Computed values

Ca$_2$PbF$_6$ [P-3m1, No. 164], +1% biaxial strain in the (11-20) plane, other dimensions held / PBE / energy difference ΔE with respect to the unstrained lattice: 1.463 meV per atom / average in-plane stress (tensile positive): 1.550 GPa
CSiO$_4$ [C2, No. 5] / revPBE (remark: doubtful) / direction-averaged hole mass m$_h$ (harmonic mean): 3.106 m₀
Fe$_2$CO [R-3m, No. 166], spins alternating (11-20) planes / LDA / volume: 8.4 Å^3/atom
2H delafossite CuGaO$_2$, -1% biaxial strain in the (0001) plane / PBE / minimum optical phonon frequency ω$_{min}$ at the Γ point (imaginary modes negative): 52.08 cm^-1 / mean electronic dielectric constant ε$_∞$: 5.841 / isotropically averaged refractive index n(λ → ∞): 2.417